Calculations on Al₃InSbAs₃ (R3m) with HSE06+D3(BJ) (remark: doubtful: it includes the strain energy of another functional's geometry) yield an energy of mixing from Al3InSb4 and Al3InAs4 in the P-43m structure of 25.81 meV/atom.